Computed values

Li₂PbThTe₄ (lithium lead thorium telluride) (P2/m) | r2SCAN+SOC | Eg (r2SCAN+SOC) 1.03 eV